{"compound": "Ir(acac)(CO)2 adsorbed on the (111) surface of Ir precovered by Zn at 15.5 per nm²", "system": "1.61 nm² cell, acac: acetylacetonate", "method": "RPBE//rev-vdW-DF2", "remark": "the same calculation in rev-vdW-DF2 missed its lab check on clean surfaces; it binds differently on the clean surface", "change in adsorption energy from the clean surface (positive if weaker) [eV]": 1.39}
{"compound": "O-precovered Ru(0001) (9.8 O per nm²) with adsorbed CHOH", "system": "1.02 nm² of surface per periodic cell", "method": "optB88-vdW//rev-vdW-DF2", "remark": "the same calculation in rev-vdW-DF2 missed its lab check on clean surfaces; an adsorbed state may be short-lived", "change in adsorption energy from the clean surface (positive if weaker) [eV]": 0.13}
{"compound": "N2H4* on Rh(211) with C5H5 preadsorbed at 1.7 nm⁻²", "system": "1.78 nm² of surface per periodic cell", "method": "RPBE//rev-vdW-DF2", "remark": "the same calculation in rev-vdW-DF2 missed its lab check on clean surfaces; the search may have missed a lower arrangement of the layer; the clean surface's cell may differ in width", "change in adsorption energy from the clean surface (positive if weaker) [eV]": 0.34}
{"compound": "SiH3SiH2SiH2 adsorbed on Si-terminated tetragonal MoSi2(112) precovered with 1.8 C6H6 per nm²", "system": "1.65 nm² cell", "method": "RPBE//rev-vdW-DF2", "remark": "the same calculation in rev-vdW-DF2 missed its lab check on clean surfaces; an adsorbed state may be short-lived; the clean surface's cell may differ in width", "change in adsorption energy from the clean surface (positive if weaker) [eV]": 0.40}
{"compound": "MoO2Br/Mo3Si(110) (Si-terminated, Si precoverage 17.7 nm⁻²)", "system": "1.35 nm² of surface per periodic cell", "method": "r2SCAN+rVV10//rev-vdW-DF2", "remark": "the same calculation in rev-vdW-DF2 missed its lab check on clean surfaces; the surface itself rearranges; the search may have missed a lower arrangement of the layer; the clean surface was searched harder than the layer", "change in adsorption energy from the clean surface (positive if weaker) [eV]": 0.40}
{"compound": "CH3OH adsorbed on the (110) face of molybdenum with an existing adlayer of 2.3 acac/nm²", "system": "1.75 nm² cell, acac: acetylacetonate", "method": "r2SCAN+rVV10//rev-vdW-DF2", "remark": "the same calculation in rev-vdW-DF2 missed its lab check on clean surfaces; the layer has a lower arrangement that the search missed; the clean surface's cell may differ in width", "change in adsorption energy from the clean surface (positive if weaker) [eV]": -0.13}
{"compound": "Al(CH3)3 on Al/Sc-terminated Al3Sc(111) with preadsorbed Cp (3.0 nm⁻²)", "system": "2.03 nm² of surface per periodic cell", "method": "optB88-vdW//rev-vdW-DF2", "remark": "the same calculation in rev-vdW-DF2 missed its lab check on clean surfaces; the surface itself rearranges; may include a further rebuilding of the surface; the clean surface's cell may differ in width; it binds differently on the clean surface", "change in adsorption energy from the clean surface (positive if weaker) [eV]": 0.41}
{"compound": "SiH3 adsorbed on Ni/Si-terminated NiSi(111) precovered with 1.9 (EtCp) per nm²", "system": "1.54 nm² cell", "method": "r2SCAN+rVV10//rev-vdW-DF2", "remark": "the same calculation in rev-vdW-DF2 missed its lab check on clean surfaces; the clean surface's cell may differ in width", "change in adsorption energy from the clean surface (positive if weaker) [eV]": 0.02}
{"compound": "SiH3Cl on nickel-terminated δ-Ni2Si(100) (axes b < a < c) with a pre-existing silicon coverage of 13.4 atoms per nm²", "system": "1.05 nm² of surface per periodic cell", "method": "r2SCAN+rVV10//rev-vdW-DF2", "remark": "the same calculation in rev-vdW-DF2 missed its lab check on clean surfaces; it may split as it lands; it binds differently on the clean surface", "change in adsorption energy from the clean surface (positive if weaker) [eV]": 1.73}
{"compound": "Co(iPr-dad)2 adsorbed on Si-terminated CoSi2(111) precovered with 16.1 Si per nm²", "system": "1.49 nm² cell, iPr-dad: 1,4-diisopropyl-1,4-diazabutadiene", "method": "optB88-vdW//rev-vdW-DF2", "remark": "the same calculation in rev-vdW-DF2 missed its lab check on clean surfaces; it binds differently on the clean surface", "change in adsorption energy from the clean surface (positive if weaker) [eV]": -0.10}
{"compound": "Al(CH3CH(CH2)CH3)3 adsorbed on Al-terminated θ-CuAl2(001) precovered with 7.1 Cl per nm²", "system": "1.83 nm² of surface per periodic cell", "method": "RPBE//rev-vdW-DF2", "remark": "the same calculation in rev-vdW-DF2 missed its lab check on clean surfaces; the surface itself rearranges; it may split as it lands; an adsorbed state may be short-lived; it binds differently on the clean surface", "change in adsorption energy from the clean surface (positive if weaker) [eV]": 0.27}
{"compound": "SiH2CH3 adsorbed on Co/Si-terminated CoSi(100) precovered with 1.3 iPr-amd per nm²", "system": "1.56 nm² cell, iPr-amd: N,N'-diisopropylacetamidinate", "method": "RPBE//rev-vdW-DF2", "remark": "the same calculation in rev-vdW-DF2 missed its lab check on clean surfaces; the clean surface's cell may differ in width", "change in adsorption energy from the clean surface (positive if weaker) [eV]": 0.22}